Within HSE06, VNiO₄ (space group P2/c) (on the lattice of FeVO4) is found to have a calculated band gap of 0.00 eV.
Within PBEsol, FeZrH (space group Pmma) is found to have a lowest optical phonon at the zone centre (negative if imaginary) of 137.1 cm⁻¹.
2H-YCuO2 (space group P63/mmc) (-3% biaxial strain in the (0001) plane) was studied in evGW0@r2SCAN, where its calculated band gap equals 4.10 eV. As measured, unstrained YCuO2 (phase not stated) has an optical gap of 3.5 eV.
Within r2SCAN, Cu₅NiRu₂ (space group C2/m) (at 5 GPa) is found to have a density of states within about 0.2 eV of the Fermi level of 0.787 states/eV per atom.
Within PBEsol, Cu₃Ni₄ (space group I4/mmm) is found to have a transverse speed of sound in a polycrystal of 2.950 km/s and an elastic Debye temperature of 445.8 K.
Ga₄Ca₃Si₂ (space group C2/m) was studied in PBEsol, where its density of states within about 0.2 eV of the Fermi level equals 0.300 states/eV per atom.
RuZrSr₂O₆ (space group I4/m) was studied in LDA (remark: doubtful: it includes the strain energy of another functional's geometry), where its formation energy equals -2.93 eV/atom.
Within PBEsol, SnLa₂N₂Se₂ (space group I4/mmm) (remark: doubtful) is found to have a hole mass (harmonic mean over directions) of 0.194 m_e.
WHfO₅ (space group Cm) was studied in r2SCAN, where its density equals 7.388 g/cm³, its mean distance to the nearest neighbour equals 1.887 Å, its lattice constant a equals 13.20 Å, its lattice constant b equals 3.836 Å, its lattice constant c equals 3.925 Å and its β of the conventional cell equals 90.41 °.
V₂LuLaO₈ (space group I4̄m2) (-2.4% biaxial strain in the (100) plane, other dimensions held) was studied in r2SCAN (remark: doubtful), where its hole mass (harmonic mean over directions) equals 1.492 m_e.
Within r2SCAN, FeLuSi (space group Cmcm) (remark: doubtful: it relaxed to a cell whose proportions differ from the given one's by over 8%) is found to have a calculated band gap of 0.00 eV.
Na₄C₄P₃N (space group Fmm2) (Fmm2 order) was studied in CAM-B3LYP, where its calculated band gap equals 6.86 eV.
Ir2Co7Ni (space group P3m1) was studied in PBEsol, where its volume equals 11.4 Å³/atom.
C₃H₃BrN₂O₃ (space group P2₁/m) (+0.5% biaxial strain in the (001) plane) was studied in LDA (remark: doubtful), where its mean electron effective mass equals 5.23 m_e.
VFeCoRh (space group Pmmm) was studied in PBEsol, where its density equals 9.618 g/cm³, its mean distance to the nearest neighbour equals 2.535 Å, its lattice constant a equals 3.575 Å, its lattice constant b equals 3.595 Å, its lattice constant c equals 3.609 Å and its mean distance from the Rh site to its 12 nearest neighbours equals 2.541 Å.
Within OFR2, Al₃InP₄ (space group Amm2) is found to have a calculated band gap of 1.46 eV.
Within LAK, Ge5SSe3Te (space group I4mm) is found to have a mean electron effective mass of 0.21 m_e.
Within HSE06, Cd₃Hg₂Se₃Te₂ (space group Cm) is found to have a calculated smallest direct gap of 0.652 eV.
Bi₂SSe₂ (space group C2/m) was studied in HSE06, where its calculated band gap equals 1.03 eV.
Within r2SCAN, GeTiO3 (space group Pm-3m) (remark: doubtful) is found to have a hole mass (harmonic mean over directions) of 1.448 m_e.
Within SevenNet-0 (machine-learned potential), Ac₂CdO₄ (space group I4/mmm) (on the lattice of MgAc2O4) is found to have a bulk modulus of 172 GPa.
SnSb4Se7 (space group P-3m1) was studied in r2SCANh (remark: doubtful), where its calculated smallest direct gap equals 0.459 eV.
In₃NiMn₂ (space group P4/mmm) was studied in MACE-MPA-0 (machine-learned potential), where its bulk modulus equals 80 GPa.
Within PBEsol, In₂Ir₂Ca (space group I4/mmm) (started as I4/mmm) is found to have a formation energy of -0.25 eV/atom.